HfZr$_{4}$C$_{5}$ (I4/mmm) was studied in r2SCAN, where its volume equals 13.0 Å³ per atom. The (001) surface of ZrGeTe (P4/nmm) was studied in r2SCAN (remark: on (001), next to Te and Zr), where its barrier to splitting gaseous H2 in r2SCAN equals 1.959 eV and its transition-state energy for splitting H2 in r2SCAN equals 1.96 eV. The (100) surface of Sc16RuAl47 (I4/mmm) was studied in r2SCAN, where its surface energy equals 1.55 J/m². The (100) surface of PrNi$_{5}$B$_{2}$ (P4/mmm) was studied in r2SCAN (remark: on (100), next to Ni), where its barrier to splitting gaseous CH4 in r2SCAN equals 0.882 eV, its barrier to splitting adsorbed CH4 in r2SCAN equals 1.11 eV, its transition-state energy for splitting CH4 in r2SCAN equals 0.88 eV and its energy of CH4's fragments side by side in r2SCAN equals 0.32 eV. In3Se4 (P-3m1) was studied in vdW-DF3-opt2, where its formation energy equals -0.43 eV per atom. Re2Al (I4/mmm) was studied in r2SCAN+rVV10, where its shear modulus equals 157 GPa and its Young's modulus equals 398 GPa. Within r2SCAN, the (110) surface of InAl31N32 (P-43m) is found to have a surface energy of 2.45 J/m². Within r2SCAN+D4, the (10$\bar{1}$1) surface of BiSe$_{2}$ (R$\bar{3}$m) is found to have a surface energy of 0.20 J/m². AlSb (F-43m) was studied in a fit to the RPA's screening (on r2SCAN's bands), where its inverse range of the screening equals 1.12 Å⁻¹. Within derived from a search for surface states (r2SCAN), OsSbTe (P2$_{1}$/c) (remark: may differ on a face or cut of like energy) is found to have a share of the crystal's semilocal gap that the face keeps of 25 %. Sr$_{2}$CrMoO$_{6}$ (C2/m) was studied in r2SCAN+U, where its density equals 5.77 g/cm³ and its energy above competing phases equals -8 meV/atom. Y3InS6 (Cmc21) was studied in r2SCAN+rVV10, where its formation energy equals -2.00 eV per atom. A dilute V dopant in Ti$_{15}$VSi$_{16}$ (Cm) was studied in r2SCAN, where its heat of solution of the dopant equals -0.70 eV, its heat of solution of the dopant at saturation equals 0.50 eV, its change of volume by one atom of the dopant equals -3.6 Å³ and its binding energy of the dopant with a vacancy equals 0.18 eV. Y$_{15}$WPt$_{16}$P$_{16}$ (Fmm2) was studied in r2SCAN, where its formation energy equals -1.40 eV per atom. A V$_{\mathrm{Se}}^{0}$ center in Mg$_{2}$CdZnSe$_{4}$ (I$\bar{4}$2m) was studied in HSE06, where its change of the net moment by a vacancy equals 0.00 μB. Within r2SCAN, ZrNbCo$_{4}$ (F$\bar{4}$3m) is found to have a formation energy of -0.10 eV per atom.